Computed values

| Compound | Space group | Theory | Elastic Debye temperature [K] |
|---|---|---|---|
| Li2Ba | No. 191 | PBE+D3 | 164.2 |
| ordered AlP0.5As0.5 | No. 5 | GFN1-xTB (tight binding) | 391.6 |
| In3PAsSb | No. 44 | PET-OMat-S (machine-learned potential) | 222.7 |
| Sn3Si5 | C2/c | GFN1-xTB (tight binding) | 310.2 |
| NbAlC2 | P4/mmm | DFT (PBE) | 791.2 |
| GeHf3O8 | C2 | DFT (PBE) | 231.0 |
| BiLi6As | No. 123 | DFT (PBE) | 325.2 |
| In2GaP2As | Imm2 | MACE-MPA-0 (machine-learned potential) | 282.1 |